We ran r2SCAN meta-GGA on an O atom (bonded to 1 Ga and 2 Zn; 3.16 Å from the defect) at an O vacancy holding one H (charge +1; as H on metal; the missing O was bonded to 2 In and 1 Zn; nearest metals In at 2.0 Å, Zn at 2.1 Å, In at 2.1 Å, Zn at 2.9 Å and Ga at 3.6 Å) in a-InGaZnO (In:Ga:Zn = 2:1:2) (remark: such values missed their lab check; a learned potential made the glass) and found that its ¹⁷O quadrupole coupling constant (C_Q) is 4.23 MHz and its quadrupolar asymmetry parameter η_Q is 0.40. We ran r2SCAN+rVV10 on the •Si≡O3 defect near the SiO2/Si(110) interface (4.3 Å into the amorphous SiO2 from interface 2, total charge 0, reaction: Si-H + HCl → Si-Cl + H2) (remark: one path at one site in one model; not checked against measurements) and found that its transition-state energy relative to the isolated neutral passivated site and gas-phase HCl is 1.68 eV, its energy of the final state with respect to the neutral passivated site alone and a free HCl molecule is -0.81 eV and its E(separated products) − E(separated reactants) is -0.82 eV. When the ligand transfer O* + POCl3 → O-POCl2* + Cl*, which hands Cl to a top Mg atom (originally bonded to 5 O) on bare MgO(100) (1.41 nm² cell) is calculated with rev-vdW-DF2//r2SCAN+rVV10 (remark: not checked against measurements; a lower path may exist), the activation energy from the initial state is 0.32 eV, the transition-state energy relative to the separated reactants is -0.23 eV, the activation energy of the reverse reaction is 1.16 eV and the effective barrier, defined as the largest rise from any state to a later state is 0.32 eV. When a free-standing (110) film of 6 cation layers cut from rutile (P42/mnm) TiO2 (2×1 cell, bare, doped with 2 La for Ti and 1 O vacancy per 38 Å² cell, dopants in the second cation layer) is calculated with PBEsol on r2SCAN+rVV10 geometries (remark: the same calculation in r2SCAN+rVV10 missed its lab check), the segregation energy relative to the film center (negative if favorable) is -0.083 eV per La.